DFT results

Zr2Ti3VN8 in Cm, monoclinic by r2SCAN+D3(BJ) (remark: doubtful: the cell and its end members may not have kept one structure) -> energy of mixing from ZrTi2N4 and ZrV2N4 in the Cmcm structure -12.88 meV/atom